At the r²SCAN level, Mn8Si2B3 (#59) shows a number of electrons in occupied 3d states per Mn atom of 5.8, a Mn 3d-band center vs. EF (occupied states) of -2.61 eV, a number of electrons in occupied 3p states per Si atom of 3.2, a Si 3p-band center vs. EF (occupied states) of -4.15 eV, a number of electrons in occupied 2p states per B atom of 2.8 and a B 2p-band center vs. EF (occupied states) of -4.58 eV.
According to r2SCAN+U, RaSrCu3AmO7 (#25) has a number of electrons in occupied 2p states per O atom of 5.1 and an O 2p-band center vs. EF (occupied states) of -3.10 eV.